CuSb3Ti5 in No. 193
functional: r2SCAN meta-GGA
5p-projected electron count per Sb site in the occupied bands: 3.7
centroid of the occupied Sb 5p PDOS (EF = 0): -3.96 eV